Simulation summary

| crystal | space group | theory | net magnetization [μ_B/atom] |
|---|---|---|---|
| ZrAu2AsP | Pmm2 | r2SCAN+rVV10 | 0.00 |